Within HSE06 ΔSCF on r2SCAN geometries, the vacancy-C pair (V$_{N}$–C$_{Si}$) in β-silicon nitride (charge +1, on the N site with 3 Si at 1.73 Å, atom: N with 1 C at 1.40 Å and 2 Si at 1.82 to 1.84 Å, 1.4 Å from the defect) (remark: such values missed their lab check) is found to have a N 1s core-level shift relative to the same site in the perfect crystal of 1.86 eV and a N 1s XPS chemical shift vs. the mean of all nitrogen sites in the defect-free crystal of 1.96 eV.